DFT results

optB88-vdW run on MgHfNiPd in Cmm2, no. 35 (remark: doubtful: it includes the strain energy of another functional's geometry) finished: MgHfPd2–MgHfNi2 mixing energy (P4/mmm endmembers as reference) = 9.316 meV per atom